First-principles data

Formula	Symmetry	Case	Method	Result	expt.
SnMgSeTe	P6_3mc, No. 186	-	DFT (PBEsol)	formation energy from the elements -0.60 eV atom⁻¹	-
Zr2C	P-3m1	-	DFT (r2SCAN)	average volume per atom 17.5 Å^3/atom	-
1T-palladium ditelluride	-	-	r2SCAN+D3(BJ)	unit-cell parameter a 4.047 Å; c-axis length 5.149 Å; ρ 8.223 g cm⁻³; mean NN distance 2.710 Å; mean Te–neighbor distance (3 nearest neighbors) 2.710 Å	a = 4.037, c = 5.126 Å (Cd(OH)2 type, 293 K, X-ray powder diffraction), density 8.29 g/cm³ (CdI2 type, polycrystal)
PtRhIn4	P4/mmm, No. 123	1 + 1 superlattice	DFT (r2SCAN)	average volume per atom 21.6 Å^3/atom	-